[PBEsol] Cu7Ge (Fm-3m), Bi-on-Ge substitution, 1 in 4 (remark: doubtful): substitutional energy = 1.70 eV
[PBEsol] MnCrGa (Fmm2): electronic DOS in a window of about ±0.4 eV centered on the Fermi energy = 0.712 states/eV per atom, ΔH_mix relative to Mn2Ga (I4/mmm) and Cr2Ga (I4/mmm) = -25.77 meV/atom
[HSE06] Ni2Ge (P-62m), neutral Ge vacancy (site 1 of 2), 27-atom cell, Ge-rich (remark: doubtful: it includes the strain energy of another functional's geometry): formation enthalpy = 3.24 eV
[LDA] Ca4BiTe2Br (I4/mmm), Sb substituting for Te, 1 in 10: substitutional energy = 2.00 eV
[r2SCAN] (11-20) TaWMo4Al2 surface (R-3m), 11.1 Å film (remark: doubtful): electronic DOS in a window of about ±0.2 eV centered on the Fermi energy = 0.958 states/eV per atom
[PBEsol] Mg2RuH6 (Fm-3m), neutral Ru vacancy, 72-atom cell: net spin magnetization integrated over the cell = 2 μB, largest local spin magnetic moment μ_spin = 0.206 μB
[HSE06] (10-10) Ni2AgIn surface (P-3m1), 5.8 Å film (remark: doubtful: it includes the strain energy of another functional's geometry): γ_surf = 1.22 J m-2
[PET-MAD-S 1.6 (machine-learned potential)] BeZnGe2As4 (C2): Θ_D (elastic) = 352.9 K
[r²SCAN+SOC] (010) FrAgS surface (Cmcm), 13.7 Å film (remark: doubtful: it includes the strain energy of another functional's geometry): γ_surf = 0.27 J m-2
[r²SCAN+D3(BJ)] Cu2GeO3 (Cc) (remark: doubtful): hole conductivity effective mass (directional harmonic mean) = 3.569 m₀
[vdW-DF3-opt1] Sr2Rh3CuGa4 (P-4m2), neutral Ga-on-Rh antisite (5-fold site), 30-atom cell: electronic DOS in a window of about ±0.4 eV centered on the Fermi energy = 0.529 states/eV per atom
[sX-LDA] (11-20) Be2Zn3Se5 surface (R3m), 7.7 Å film: calculated electronic band gap = 3.13 eV
[r2SCAN] HfS2Cl2 (C2/m): lowest photon energy hν with α ≥ 10 μm⁻¹ = 3.759 eV, optical reflectance for 589 nm light = 17.45 %, real part of the complex refractive index at 589 nm = 2.435, extinction coefficient κ (λ = 589 nm) = 0.014, real part of the complex refractive index at 193 nm = 1.959, extinction coefficient κ (λ = 193 nm) = 1.367
[TASK] Y2MnSe2S2 (Imma): largest local spin magnetic moment μ_spin = 4.508 μB
[r²SCAN+D3(BJ)+SOC] (100) AgSn4Se5 surface (I4/m), 9.2 Å film: electronic DOS in a window of about ±0.2 eV centered on the Fermi energy = 0.301 states/eV per atom
[HSE06] Pt2NiAgAl6 (P3m1), (11-20) surface, 6.3 Å film: electronic DOS in a window of about ±0.2 eV centered on the Fermi energy = 0.326 states/eV per atom